Simulation summary

[SevenNet-0 (machine-learned potential)] rhombohedral SrHfNi₂Sb₂ (R3m), uniaxial strain ε = +2% along [11̄00]: strain energy Es = 2.227 meV per atom, uniaxial stress (tension positive) = 1.520 GPa
[SevenNet-0 (machine-learned potential)] orthorhombic ScPb₂TaO₆ (Pmm2), uniaxial strain ε = -3% along [100]: strain energy Es = 4.744 meV per atom, uniaxial stress (tension positive) = -2.646 GPa
[SevenNet-0 (machine-learned potential)] CrSi2 (P6422), -0.75% biaxial strain in the (0001) plane: strain energy Es = 1.161 meV per atom, average in-plane stress (σxx + σyy)/2 (tensile > 0) = -2.128 GPa
[DFT (PBEsol)] orthorhombic Ba₂SnTiO₆ (Amm2), (001) biaxial strain, ε = +1%: strain energy Es = 2.494 meV per atom, average in-plane stress (σxx + σyy)/2 (tensile > 0) = 3.078 GPa
[SevenNet-l3i5 (machine-learned potential)] orthorhombic Sr₂HfTiO₆ (Pmm2), under +1.2% shear between [001] and [010]: strain energy Es = 0.427 meV per atom, shear stress = 0.852 GPa
[EAM (force field)] tetragonal FePtNi₆ (P4/mmm), uniaxial strain ε = +1% along [110]: strain energy Es = 0.594 meV per atom, uniaxial stress (tension positive) = 1.682 GPa
[DFT (PBE)] trigonal Sn₅Si₇ (P3m1), (101̄0) biaxial strain, ε = +0.8%: strain energy Es = 0.512 meV per atom, average in-plane stress (σxx + σyy)/2 (tensile > 0) = 0.692 GPa
[Stillinger-Weber (force field)] trigonal Zn₆S₅Se (P3m1), (0001) biaxial strain, ε = -1.5%: strain energy Es = 3.506 meV per atom, average in-plane stress (σxx + σyy)/2 (tensile > 0) = -1.944 GPa
[DFT (r2SCAN)] tetragonal In₂AlP₂Sb (I4̄m2), biaxially strained by +1.5% in the (001) plane, cell otherwise fixed: strain energy Es = 5.231 meV per atom, average in-plane stress (σxx + σyy)/2 (tensile > 0) = 2.052 GPa
[MACE-MPA-0 (machine-learned potential)] rhombohedral InAlO₃ (R3m), (101̄0) biaxial strain, ε = -2.25%: strain energy Es = 10.30 meV per atom, average in-plane stress (σxx + σyy)/2 (tensile > 0) = -6.671 GPa
[SevenNet-l3i5 (machine-learned potential)] orthorhombic Ru₂IrCuAl₄ (Pmmm), biaxially strained by +2.25% in the (100) plane, cell otherwise fixed: strain energy Es = 16.16 meV per atom, average in-plane stress (σxx + σyy)/2 (tensile > 0) = 8.005 GPa
[DFT (PBEsol)] Bi₂S₃, 2D form, biaxial in-plane strain ε = +3.6%: strain energy Es = 19.39 meV per atom, mean normal membrane stress (tension positive) = 2.984 N/m